DFT results

DFT (PBE) predicts that YScInAlO6 (R3) (+1.5% uniaxial strain along [1-100]) (remark: doubtful) has a hole mass (harmonic mean over directions) of 1.699 m_e. DFT (PBEsol) gives Li2TaNbO6 (C2, monoclinic) (uniaxial [001] strain of +3%, laterally clamped) (remark: doubtful) a hole mass (harmonic mean over directions) of 1.612 m_e. DFT (PBEsol) gives CuAgBr2 (R3m) a hole mass (harmonic mean over directions) of 0.392 m_e. GLLB-SC predicts that HfZrS2Se2 (P3m1, trigonal) (+1.2% isotropic strain within the (0001) plane) has a hole mass (harmonic mean over directions) of 0.616 m_e. DFT (PBEsol) gives Cs2TaNbO6 (Fm-3m, cubic) (remark: doubtful) a hole mass (harmonic mean over directions) of 0.570 m_e. TPSS gives GeSi3 (P3m1, trigonal) a hole mass (harmonic mean over directions) of 0.211 m_e. r2SCAN meta-GGA predicts that Cd3ZnS4 (Cm, monoclinic) (+2.4% uniaxial deformation along [100]) has a hole mass (harmonic mean over directions) of 0.437 m_e, an energy relative to the unstrained cell of 2.352 meV/atom and a uniaxial stress, positive in tension of 1.418 GPa. rSCAN predicts that SrFe2P4O14 (P-1, triclinic) (-1.5% isotropic strain within the (001) plane) (remark: not the ground state; doubtful) has a hole mass (harmonic mean over directions) of 1.604 m_e. DFT-LDA gives Na3LiS4 (P-3m1, trigonal) (+1.2% isotropic strain within the (0001) plane) (remark: doubtful) a hole mass (harmonic mean over directions) of 1.206 m_e. DFT (PBEsol) gives GaAlO3 (R3m, rhombohedral) a hole mass (harmonic mean over directions) of 0.802 m_e. r2SCAN meta-GGA gives GeZr2TiO8 (P-4m2) a hole mass (harmonic mean over directions) of 1.319 m_e. rev-vdW-DF2 gives HfPtS4 (P2/m, monoclinic) (remark: doubtful) a hole mass (harmonic mean over directions) of 0.580 m_e. rev-vdW-DF2 gives MgSn2ZnO4 (Imm2, orthorhombic) (P = 3 GPa) (remark: doubtful) a hole mass (harmonic mean over directions) of 0.391 m_e. DFT (PBEsol) gives SnC (P63mc) a hole mass (harmonic mean over directions) of 0.221 m_e. DFT (PBE) predicts that HfSiO4 (F-43m) (remark: doubtful) has a hole mass (harmonic mean over directions) of 1.956 m_e. DFT (PBE) gives Cd4P6ICl (C2) (-1.6% biaxial strain in the (010) plane) a hole mass (harmonic mean over directions) of 0.483 m_e, an energy relative to the unstrained cell of 3.083 meV/atom and a mean in-plane stress, positive in tension of -1.159 GPa. DFT (PBE) gives TaNbO5 (Pm, monoclinic) (-1% uniaxial deformation along [001]) a hole mass (harmonic mean over directions) of 1.907 m_e. DFT-LDA gives As2O5 (Fdd2, orthorhombic) (+2.4% isotropic strain within the (100) plane) (remark: doubtful) a hole mass (harmonic mean over directions) of 6.444 m_e. WC predicts that marcasite-type RuP2 (Pnnm, orthorhombic) (remark: doubtful) has a hole mass (harmonic mean over directions) of 0.257 m_e. DFT (PBE) predicts that KBiSn2O6 (Amm2) has a hole mass (harmonic mean over directions) of 1.632 m_e. DFT (PBE) gives TiO2 (P3221, trigonal) (+1.6% isotropic strain within the (0001) plane) (remark: doubtful) a hole mass (harmonic mean over directions) of 1.620 m_e. When unstrained TiO2 (anatase, I41/amd) is measured, the hole mass is 0.8 m_e. DFT (PBE) predicts that LaAlTa2O8 (C2, monoclinic) (-1% isotropic strain within the (100) plane) (remark: doubtful) has a hole mass (harmonic mean over directions) of 1.639 m_e. DFT (PBEsol) gives BaBeS2 (P3m1, trigonal) a hole mass (harmonic mean over directions) of 0.745 m_e. optB88-vdW predicts that SiGe (Cm, monoclinic) (shear strain of +1.5% between the [010] and [001] directions) has a hole mass (harmonic mean over directions) of 0.135 m_e.